First-principles data

Ge$_{2}$HfTiO$_{6}$ (11$\bar{2}$0) (space group R3m), 5.6 Å thick layer
functional: r2SCAN
ionisation energy: 6.22 eV

Ba$_{4}$P$_{2}$O (110) (space group Cmce), 13.0 Å thick layer
functional: HSE06
ionisation energy: 2.64 eV

TlRbI$_{2}$ (10$\bar{1}$0) (space group R$\bar{3}$m), 4.3 Å thick layer
functional: PBEsol
ionisation energy: 5.32 eV

InAlPSb (space group R3m), (11-20) surface, 4.2 Å film
functional: r2SCAN+rVV10
ionisation energy: 5.56 eV

Hg$_{2}$MgSSe$_{2}$ (010) (space group Cmc2$_{1}$), 10.9 Å thick layer
functional: LDA
ionisation energy: 5.77 eV

CdHg4Se2Te3 (space group I-4m2), (100) surface, 9.0 Å film
functional: PBEsol
ionisation energy: 5.07 eV

CsKNa2Te2 (space group P-3m1), (10-10) surface, 4.6 Å film
functional: mBEEF
ionisation energy: 3.42 eV

Cd$_{3}$PbSe$_{2}$Te$_{2}$ (010) (space group Amm2), 15.1 Å thick layer
functional: HSE06
ionisation energy: 5.54 eV

BeRbF$_{3}$ (001) (space group P2$_{1}$2$_{1}$2$_{1}$), 12.5 Å thick layer
functional: r2SCAN+D3(BJ)
ionisation energy: 7.83 eV

Bi$_{2}$Mg$_{3}$ (0001) (space group R$\bar{3}$c), 11.5 Å thick layer
functional: r2SCAN
ionisation energy: 5.37 eV

ZrS$_{2}$Br$_{2}$ (space group C2/m), isolated sheet, 3 ML
functional: LDA
ionisation energy: 6.10 eV

SnSeTe (010) (space group Pnma), 6.0 Å thick layer
functional: rev-vdW-DF2
ionisation energy: 5.17 eV